Computed values

DFT (r2SCAN) run on IrBiYO₆ (P3̄1c) finished: mean spins with what they induce (Ir) = 2.67 μB